With r2SCAN meta-GGA, we obtain for CuTiO3 (copper titanate) [P-1, no. 2] (T = 600 K) a median speed (heat carriers along the best direction) of 2.9 km/s and a median lifetime (heat carriers along the best direction) of 5.0 ps.

With r²SCAN+rVV10, we obtain for CdCl2 (cadmium chloride) [R-3m, no. 166] (T = 300 K) a median speed (heat carriers along the worst direction) of 1.2 km/s and a median lifetime (heat carriers along the worst direction) of 28 ps.

Calculations on O3-NaRhO2 (T = 600 K) with r2SCAN meta-GGA yield a median speed (heat carriers along the best direction) of 3.2 km/s and a median lifetime (heat carriers along the best direction) of 6.8 ps.

Calculations on La4N2Te3 [C2/m, no. 12] (T = 300 K) with r²SCAN+rVV10 yield a median speed (heat carriers along the worst direction) of 1.2 km/s and a median lifetime (heat carriers along the worst direction) of 11 ps.

Calculations on Sr5Bi2Te2S6 [P-3m1] (at 300 K) with r²SCAN+rVV10 yield a median speed (heat carriers along the best direction) of 1.3 km/s and a median lifetime (heat carriers along the best direction) of 12 ps.

Calculations on CsMgCl3 [P63/mmc] (at 300 K) with r²SCAN+rVV10 yield a median speed (heat carriers along the best direction) of 2.6 km/s and a median lifetime (heat carriers along the best direction) of 1.6 ps.

With r²SCAN+rVV10, we obtain for Al2Te2Se [Imm2] (at 600 K) a median speed (heat carriers along the best direction) of 1.5 km/s and a median lifetime (heat carriers along the best direction) of 11 ps.

Calculations on SnB2O3F2 [P31m, no. 157] (T = 300 K) with r²SCAN+rVV10 yield a median speed (heat carriers along the best direction) of 2.5 km/s and a median lifetime (heat carriers along the best direction) of 10 ps.

Calculations on InS (indium monosulfide) [P63/mmc, no. 194] (T = 300 K) with r²SCAN+rVV10 yield a median speed (heat carriers along the worst direction) of 0.95 km/s and a median lifetime (heat carriers along the worst direction) of 72 ps.

With r²SCAN+rVV10, we obtain for PdSe2 (palladium diselenide) [P21/c, no. 14] (T = 600 K) a median speed (heat carriers along the best direction) of 2.3 km/s and a median lifetime (heat carriers along the best direction) of 9.1 ps.

Calculations on GaCrS3 [Pnma, no. 62] (T = 600 K) with r2SCAN meta-GGA yield a median speed (heat carriers along the worst direction) of 1.8 km/s and a median lifetime (heat carriers along the worst direction) of 38 ps.

With r2SCAN meta-GGA, we obtain for ZrAsO4 [Cm, no. 8] (T = 300 K) a median speed (heat carriers along the worst direction) of 1.6 km/s and a median lifetime (heat carriers along the worst direction) of 10 ps.

Calculations on BiScO4 [Cmmm, no. 65] (T = 600 K) with r2SCAN meta-GGA yield a median speed (heat carriers along the best direction) of 3.0 km/s and a median lifetime (heat carriers along the best direction) of 4.6 ps.

With r²SCAN+rVV10, we obtain for Cs2Cr2USe6 [C2/m, no. 12] (T = 600 K) a median speed (heat carriers along the best direction) of 1.3 km/s and a median lifetime (heat carriers along the best direction) of 4.6 ps.

Calculations on Cs2VF4 [I4/mmm, no. 139] (T = 300 K) with r²SCAN+U yield a median speed (heat carriers along the best direction) of 1.7 km/s and a median lifetime (heat carriers along the best direction) of 10 ps.